Computed values

| Crystal | Space group | System | Functional | Remark | Formation energy [eV] |
|---|---|---|---|---|---|
| tetragonal CaSn₂Sb | P4/mmm | neutral antimony antisite on the tin site (Sb_Sn), supercell size: 32 atoms, reference: pure elements | vdW-DF3-opt2 | doubtful: it includes the strain energy of another functional's geometry | 0.08 |